Computed values

1. MnRh2Al3 (space group P4/mmm), (110) surface, 8.3 Å film: HSEsol (remark: doubtful: it includes the strain energy of another functional's geometry) surface energy γ 1.90 J m-2
2. orthorhombic Zr3AlS (space group Cmcm), neutral Al interstitial (Al_i), 30-atom cell, from the pure elements: PBEsol E_form 2.16 eV
3. θ-CuGa2 (space group P4/mmm), (001) surface, 5.8 Å film: LDA surface energy γ 1.13 J m-2
4. orthorhombic Ni5Si (space group Pmmn): r2SCAN near-Fermi-level density of states (DOS, window half-width ≈ 0.4 eV) 0.897 states/eV per atom, spin polarization around the Fermi energy -40.36 %, largest atomic spin magnetic moment 0.459 μB
5. monoclinic Y2Cr2CSi2 (space group C2/m), Ge on the Si site (Ge_Si), 1 in 8: BEEF-vdW near-Fermi-level density of states (DOS, window half-width ≈ 0.4 eV) 0.523 states/eV per atom
6. cubic CsB3H3 (space group Fm-3m), neutral vacancy on the H sublattice (V_H), 28-atom cell, from the pure elements: r2SCAN+D3(BJ) (remark: doubtful: it includes the strain energy of another functional's geometry) E_form 2.23 eV
7. (101) tetragonal Pr2O2Te surface (space group I4/mmm), 3.8 Å film: PBEsol nearest-neighbor distance averaged over all atoms 2.366 Å, extent of the slab's atomic coordinates along the surface normal 2.031 Å, shortest interatomic contact 2.183 Å
8. CsMg2Cd2As3 (space group P-4m2): optB88-vdW theoretical maximum gap around the Fermi energy 0.736 eV, theoretical energy separation between the highest filled and lowest empty states 0.736 eV
9. K2CaBr4 (space group C2/m): N12-SX theoretical minimum direct band gap 5.423 eV
10. Hg2Zn5Se7 (space group Imm2), Al substituting for Hg, 1 in 4: LDA (remark: doubtful: it includes the strain energy of another functional's geometry) ΔE_sub -0.38 eV
11. monoclinic ordered Sn0.25Ge0.75Te (space group Pm), neutral vacancy on the Sn sublattice (V_Sn), 32-atom cell, from the pure elements: r2SCAN+rVV10 E_form 0.74 eV
12. orthorhombic ZrGeSSe3 (space group Cmc2_1): rVV10 harmonic average of the effective mass of holes over crystal directions 0.510 m₀, Hill-averaged shear modulus GH 18.08 GPa, Hill-averaged Young's modulus 45.37 GPa, Poisson's ratio from the Hill-averaged bulk and shear moduli 0.254
13. (010) monoclinic YCuSTe surface (space group P2_1/c), 3.7 Å film: HSE06 theoretical VBM–CBM gap 2.60 eV
14. (001) orthorhombic NbPtGe surface (space group Pnma), 15.0 Å film: PET-OMat-S (machine-learned potential) surface energy γ 1.73 J m-2
15. rhombohedral Al7P6As (space group R3m), neutral vacancy on the P sublattice (V_P) (site 5 of 6), 56-atom cell: r2SCAN avg. 1NN radial relaxation around the defect (+ outward, − inward) -0.153 Å, largest atomic shift in the host crystal 0.398 Å
16. (010) monoclinic Sc2Mn2Ga2C surface (space group C2/m), 6.6 Å film: PBEsol near-Fermi-level density of states (DOS, window half-width ≈ 0.2 eV) 0.757 states/eV per atom, spin polarization around the Fermi energy -5.23 %, largest atomic spin magnetic moment 2.355 μB